First-principles data

According to PBEsol, tetragonal LaScAl2O6 (No. 123) (1/1 superlattice) has a V/N of 10.1 Å3/atom.
According to PBEsol, monoclinic MnCoAs2P2 (No. 10) (1/1 superlattice) has a V/N of 13.8 Å3/atom.
At the r2SCAN level, tetragonal ordered Si0.5Ge0.5C3 (No. 115) (2/2 superlattice) shows a V/N of 8.3 Å3/atom.
At the PET-OMAD-S+D3(BJ) (machine-learned potential) level, 3R-MoSSe (No. 160) shows a V/N of 17.3 Å3/atom.